Ra$_2$Ag$_3$CuSn$_2$S$_8$ (P1), 119Sn Mössbauer resonance | r2SCAN+rVV10 | mean IS (vs. CaSnO$_3$ or SnO$_2$) 1.37 mm/s
Sr$_3$Au$_2$Sn$_7$ intermetallic (P2/m), 119Sn Mössbauer resonance | r²SCAN | mean IS (vs. CaSnO$_3$ or SnO$_2$) 2.33 mm/s
BaMg$_2$Sn$_2$ intermetallic (P4/nmm), 119Sn Mössbauer resonance | r²SCAN | mean IS (vs. CaSnO$_3$ or SnO$_2$) 1.94 mm/s
lithium bismuth tin selenide LiBiSn$_2$Se$_4$ (P2/m), 119Sn Mössbauer resonance | r2SCAN+rVV10 | mean IS (vs. CaSnO$_3$ or SnO$_2$) 3.72 mm/s
niobium tin telluride Nb$_{12}$Sn$_3$Te (Pmmm), 119Sn Mössbauer resonance | r²SCAN | mean IS (vs. CaSnO$_3$ or SnO$_2$) 1.39 mm/s
Ba$_3$Ga$_2$Sn$_4$ intermetallic (C2/m), 119Sn Mössbauer resonance | r²SCAN | mean IS (vs. CaSnO$_3$ or SnO$_2$) 2.07 mm/s
ordered Hf$_{0.5}$Ti$_{0.5}$NiSn (Pm), 119Sn Mössbauer resonance | r²SCAN | mean IS (vs. CaSnO$_3$ or SnO$_2$) 1.48 mm/s
Sn4AsSeS2 (P2/m), 119Sn Mössbauer spectrum | r2SCAN+rVV10 | mean IS (vs. CaSnO$_3$ or SnO$_2$) 3.37 mm/s
SrAuSn$_2$ intermetallic (Cmcm), 119Sn Mössbauer resonance | r²SCAN | mean IS (vs. CaSnO$_3$ or SnO$_2$) 2.05 mm/s
La$_2$ScPt$_4$Sn$_3$ intermetallic (P$\bar{4}$m2), 119Sn Mössbauer resonance | r²SCAN | mean IS (vs. CaSnO$_3$ or SnO$_2$) 1.52 mm/s
Au$_2$GaSn$_8$ intermetallic (C2/m), 119Sn Mössbauer resonance | r²SCAN | mean IS (vs. CaSnO$_3$ or SnO$_2$) 2.62 mm/s
ordered Sr$_{0.5}$Ca$_{0.5}$Sn$_3$ (P4/mmm), 119Sn Mössbauer resonance | r²SCAN | mean IS (vs. CaSnO$_3$ or SnO$_2$) 2.60 mm/s
Ca2Pd5Sn3 (Cmc21), 119Sn Mössbauer spectrum | r²SCAN | mean IS (vs. CaSnO$_3$ or SnO$_2$) 1.76 mm/s
Sr2CuZn3Sn4 (P-4m2), 119Sn Mössbauer spectrum | r²SCAN | mean IS (vs. CaSnO$_3$ or SnO$_2$) 2.02 mm/s
Ca$_3$GaAlSn$_2$ intermetallic (Imm2), 119Sn Mössbauer resonance | r²SCAN | mean IS (vs. CaSnO$_3$ or SnO$_2$) 1.83 mm/s
Sn$_4$SbSe$_7$ (Cm), 119Sn Mössbauer resonance | r2SCAN+rVV10 | mean IS (vs. CaSnO$_3$ or SnO$_2$) 2.83 mm/s
Ba$_2$IrZn$_3$Sn$_4$ intermetallic (P$\bar{4}$m2), 119Sn Mössbauer resonance | r²SCAN | mean IS (vs. CaSnO$_3$ or SnO$_2$) 2.02 mm/s
Sr$_3$Mn$_2$Sn$_7$ intermetallic (Cmmm), 119Sn Mössbauer resonance | r²SCAN | mean IS (vs. CaSnO$_3$ or SnO$_2$) 2.24 mm/s
Ti$_5$Nb$_5$Sn$_6$ intermetallic (Amm2), 119Sn Mössbauer resonance | r²SCAN | mean IS (vs. CaSnO$_3$ or SnO$_2$) 1.64 mm/s
ordered Cs$_{0.5}$Na$_{0.5}$SnBr$_3$ (R3), 119Sn Mössbauer resonance | r2SCAN+rVV10 | mean IS (vs. CaSnO$_3$ or SnO$_2$) 3.94 mm/s
ordered RhSn$_{0.75}$Ge$_{0.25}$ (Pm), 119Sn Mössbauer resonance | r²SCAN | mean IS (vs. CaSnO$_3$ or SnO$_2$) 1.76 mm/s
nickel tin arsenide Ni$_3$Sn$_2$As$_2$ (R$\bar{3}$m), 119Sn Mössbauer resonance | r²SCAN | mean IS (vs. CaSnO$_3$ or SnO$_2$) 2.16 mm/s
YPd$_4$Sn$_3$ intermetallic (Pm), 119Sn Mössbauer resonance | r²SCAN | mean IS (vs. CaSnO$_3$ or SnO$_2$) 1.84 mm/s
Sr2MgGa3Sn4 (P-4m2), 119Sn Mössbauer spectrum | r²SCAN | mean IS (vs. CaSnO$_3$ or SnO$_2$) 2.14 mm/s